compound	symmetry	system	theory	result
RhPt2Zn	P4/mmm	-	hybrid DFT (HSE06)	min. optical phonon freq. at Γ (imag. as negative) 111.4 1/cm
BaCu2	P6/mmm	-	MACE-MPA-0 (machine-learned potential)	min. optical phonon freq. at Γ (imag. as negative) 95.01 1/cm
NaLiCdO2	P3m1	-3% biaxial strain in the (11-20) plane	r2SCAN+D4	min. optical phonon freq. at Γ (imag. as negative) 123.9 1/cm; ε∞ (isotropic average) 3.859; n_avg (long-wavelength limit, mean over directions) 1.964
V3Cu2	I4/mmm	at p = 4 GPa	DFT (r2SCAN)	min. optical phonon freq. at Γ (imag. as negative) 153.0 1/cm
ordered ZrMoAl0.75Ga0.25	Amm2	(001) plane strained biaxially by -1.2%	DFT (r2SCAN)	min. optical phonon freq. at Γ (imag. as negative) 37.35 1/cm
Ba3In4O9	R-3	-	DFT (PBEsol)	min. optical phonon freq. at Γ (imag. as negative) -107.5 1/cm; ε∞ (isotropic average) 4.831; n_avg (long-wavelength limit, mean over directions) 2.198; extraordinary minus ordinary refractive index 0.047
K2InH5	P4/mmm	-	SevenNet-0 (machine-learned potential)	min. optical phonon freq. at Γ (imag. as negative) 71.43 1/cm
MnTiF6	Fm-3m	-	WC	min. optical phonon freq. at Γ (imag. as negative) -33.56 1/cm
TaNbWMo	I4/mmm	-0.5% biaxial strain in the (001) plane	DFT (PBEsol)	min. optical phonon freq. at Γ (imag. as negative) 122.9 1/cm
WVTiC3	P-6	-	PET-OMat-S (machine-learned potential)	min. optical phonon freq. at Γ (imag. as negative) 160.6 1/cm
NaMgLa2	Pmm2	-	PET-OMat-S (machine-learned potential)	min. optical phonon freq. at Γ (imag. as negative) 61.59 1/cm
Al4PBiSb2	R3m	-	PET-MAD-S 1.6 (machine-learned potential)	min. optical phonon freq. at Γ (imag. as negative) 38.73 1/cm
beta-GaS	P63/mmc	-	r2SCAN+D3(BJ)	min. optical phonon freq. at Γ (imag. as negative) 22.06 1/cm
ordered Mg0.25Hg0.75Se0.25Te0.75	R3m	(0001) plane strained biaxially by -1.6%	PET-OMat-S (machine-learned potential)	min. optical phonon freq. at Γ (imag. as negative) 17.13 1/cm
ordered KSnP0.5Sb0.5	P3m1	at the lattice parameters of Rb2Sn2PSb	DFT-LDA	min. optical phonon freq. at Γ (imag. as negative) 32.15 1/cm
scheelite-type lutetium vanadate	I41/a	(110) plane strained biaxially by -2.4%	DFT (r2SCAN)	min. optical phonon freq. at Γ (imag. as negative) 114.8 1/cm; ε∞ (isotropic average) 4.975; n_avg (long-wavelength limit, mean over directions) 2.230